Calculated properties

[DFT (r2SCAN)] magnesium cobalt nickel carbide (MgCoNi2C) in P4/mmm: electrical resistivity at 300 K = 61 μΩ·cm